First-principles data

Mg2SSe [P-4m2], +2.4% uniaxial strain along [001] by PET-MAD-S 1.6 (machine-learned potential) => energy relative to the unstrained cell 1.417 meV/atom, uniaxial stress, positive in tension 0.794 GPa
scheelite-type YVO4, -3% biaxial strain parallel to (100), zero out-of-plane strain by rev-vdW-DF2 => energy relative to the unstrained cell 24.09 meV/atom, mean in-plane stress, positive in tension -11.63 GPa
Y6MoO12 [R-3, rhombohedral], shear strain of +3% between the [11-20] and [1-100] directions by DFT (PBEsol) => energy relative to the unstrained cell 2.195 meV/atom, shear stress 1.774 GPa
CaHgI2 [R-3m, rhombohedral], under biaxial strain of +3% in the (11-20) plane by DFT (PBEsol) => energy relative to the unstrained cell 3.526 meV/atom, mean in-plane stress, positive in tension 0.437 GPa